DFT results

## Co₃Fe₂Pt₃ (P4̄m2)
DFT (PBEsol) results
remark: doubtful: it includes the strain energy of another functional's geometry
E_form: -0.11 eV/atom